First-principles data

According to r²SCAN, SrMnO4 (Pnma) has an E_form of -2.12 eV atom⁻¹.
According to r²SCAN, Na2HgSnS4 (I-4, tetragonal) has an E_form of -0.80 eV atom⁻¹.
According to GGA-PBE, Ba2TmNbO6 (I4/m, tetragonal) has an E_form of -3.13 eV atom⁻¹.
According to r2SCAN+U, Cr3WO5N (P1, triclinic) has an E_form of -1.85 eV atom⁻¹.